Calculated properties

Compound & Space group & Case & Functional & Remark & Result \\
\hline
La5 Sn4 & C2/m, no. 12 & - & hybrid DFT (HSE06) & - & density of states within about 0.2 eV of the Fermi energy 0.531 states/eV per atom \\
Mn2 Ni5 Sb1 & I4/mmm, no. 139 & - & PBEsol+SOC & - & density of states within about 0.2 eV of the Fermi energy 0.632 states/eV per atom; highest spin moment of any atom 3.152 Bohr magnetons; maximum absolute site-resolved orbital moment m$_{orb}$ 0.016 Bohr magnetons \\
Mg1 Pt2 & Fd$\bar{3}$m, no. 227 & - & SCAN+rVV10 & - & density of states within about 0.2 eV of the Fermi energy 0.679 states/eV per atom \\
Ru2PtNiAl4 & P4mm & - & WC & - & density of states within about 0.2 eV of the Fermi energy 0.438 states/eV per atom \\
Cs1 Ge1 O1 & I4/mmm, no. 139 & - & DFT (r2SCAN) & - & density of states within about 0.2 eV of the Fermi energy 0.231 states/eV per atom \\
Ag3 Ni1 & P4/mmm, no. 123 & - & DFT (PBEsol) & - & density of states within about 0.2 eV of the Fermi energy 0.602 states/eV per atom; Fermi-surface average of v$_F$ 5.009 10⁵ m/s \\
Co2 N1 & Pnnm, no. 58 & - & AM05 & - & density of states within about 0.2 eV of the Fermi energy 0.911 states/eV per atom \\
LaCoGe3 & I4mm & - & DFT (LDA) & - & density of states within about 0.2 eV of the Fermi energy 0.366 states/eV per atom \\
tetragonal TiIr & - & - & vdW-DF-cx & - & density of states within about 0.2 eV of the Fermi energy 0.978 states/eV per atom; Fermi-surface average of v$_F$ 4.260 10⁵ m/s \\
Fe5 Mn3 & I4/mmm, no. 139 & - & BLYP & - & density of states within about 0.2 eV of the Fermi energy 1.226 states/eV per atom; DOS spin polarization near E$_F$ 45.98 %; highest spin moment of any atom 2.348 Bohr magnetons \\
Fe1 Pd1 Pt2 & Pmmm, no. 47 & - & MS-B86bl & - & density of states within about 0.2 eV of the Fermi energy 0.882 states/eV per atom; Fermi-surface average of v$_F$ 3.844 10⁵ m/s; DOS spin polarization near E$_F$ -5.66 %; highest spin moment of any atom 3.281 Bohr magnetons \\
Z-phase NbCrN & - & +1% axial strain along [110] at fixed cross-section & DFT (PBEsol) & - & density of states within about 0.2 eV of the Fermi energy 0.391 states/eV per atom; strain-induced change in total energy 2.247 meV per atom; uniaxial stress (+ tensile, − compressive) 6.792 GPa \\
Ni2 Pd1 Rh1 Sn2 & P4mm, no. 99 & - & hybrid DFT (HSE06) & - & density of states within about 0.2 eV of the Fermi energy 0.295 states/eV per atom \\
Pd6 Sb1 Te2 & I4mm, no. 107 & (001) plane strained biaxially by +1%, remaining dimensions unchanged & MS-PBEl & - & density of states within about 0.2 eV of the Fermi energy 0.493 states/eV per atom \\
Ir8 Re1 & I4/mmm, no. 139 & - & DFT (PBEsol) & - & density of states within about 0.2 eV of the Fermi energy 0.728 states/eV per atom; polycrystalline shear modulus in the Voigt-Reuss-Hill approximation 247.7 GPa; polycrystalline Young's modulus (Hill) 612.7 GPa; C$_{11}$ 738.8 GPa; C$_{12}$ 163.2 GPa; C$_{13}$ 259.9 GPa \\
Ag1 In1 Sn1 & P4mm, no. 99 & under 4 GPa & DFT (LDA) & - & density of states within about 0.2 eV of the Fermi energy 0.406 states/eV per atom \\
Ga3 Mg2 Pd2 & C2/m, no. 12 & lattice fixed to that of Mg$_2$Ni$_2$Ga$_3$ & DFT (r2SCAN) & - & density of states within about 0.2 eV of the Fermi energy 0.299 states/eV per atom \\
C1 Si4 Sn5 & Imm2, no. 44 & - & DFT (r2SCAN) & - & density of states within about 0.2 eV of the Fermi energy 0.197 states/eV per atom \\
Au1 Pd3 Y2 & P4mm, no. 99 & uniaxially strained by +1.5% along [100] & HISS & doubtful & density of states within about 0.2 eV of the Fermi energy 0.302 states/eV per atom \\
Nb1 Pd2 Pt5 & I4/mmm, no. 139 & lattice fixed to that of NbPt$_5$Cu$_2$ & WC & - & density of states within about 0.2 eV of the Fermi energy 0.840 states/eV per atom \\
LaY2B6 & R-3m & +3% biaxial strain in the (0001) plane & MS2 & - & density of states within about 0.2 eV of the Fermi energy 0.393 states/eV per atom \\
Lu1 Te1 & P$\bar{6}$m2, no. 187 & - & hybrid DFT (HSE06) & - & density of states within about 0.2 eV of the Fermi energy 0.684 states/eV per atom \\
La2 Mg5 Si3 & P4mm, no. 99 & - & BEEF-vdW & - & density of states within about 0.2 eV of the Fermi energy 0.432 states/eV per atom \\
Cu3Ag2Sn & Amm2 & +1.2% uniaxial strain along [100] & DFT (PBEsol) & - & density of states within about 0.2 eV of the Fermi energy 0.296 states/eV per atom; strain-induced change in total energy 0.508 meV per atom; uniaxial stress (+ tensile, − compressive) 0.826 GPa \\
Pd2AgCu2In & P-6m2 & at 8 GPa & WC & - & density of states within about 0.2 eV of the Fermi energy 0.353 states/eV per atom \\
Al1 As2 In2 Sb1 & P$\bar{3}$m1, no. 164 & - & DFT (LDA) & - & density of states within about 0.2 eV of the Fermi energy 0.480 states/eV per atom \\
RuCo2Ni2Al5 & R3m & - & DFT (LDA) & - & density of states within about 0.2 eV of the Fermi energy 0.680 states/eV per atom; DOS spin polarization near E$_F$ 0.17 %; highest spin moment of any atom 0.154 Bohr magnetons \\
Cr3P4 & Immm & - & DFT (r2SCAN) & - & density of states within about 0.2 eV of the Fermi energy 0.405 states/eV per atom \\
C3 La2 Mo2 & C2/m, no. 12 & biaxially strained by +3% in the (100) plane & DFT (PBEsol) & doubtful: the average over energy may be far from the value at the Fermi level itself, and can even change the other way & density of states within about 0.2 eV of the Fermi energy 0.412 states/eV per atom \\
Cl3 Mo1 & Pm$\bar{3}$m, no. 221 & under 0.5 GPa & DFT (r2SCAN) & - & density of states within about 0.2 eV of the Fermi energy 1.169 states/eV per atom; Fermi-surface average of v$_F$ 3.611 10⁵ m/s \\
Co1 Cu1 Nb2 & I4/mmm, no. 139 & +3% axial strain along [110] at fixed cross-section & SG4 & - & density of states within about 0.2 eV of the Fermi energy 0.966 states/eV per atom \\
ordered VCl$_{0.5}$I$_{2.5}$ & Amm2, no. 38 & - & DFT (LDA) & - & density of states within about 0.2 eV of the Fermi energy 0.720 states/eV per atom; DOS spin polarization near E$_F$ 88.85 %; highest spin moment of any atom 2.066 Bohr magnetons \\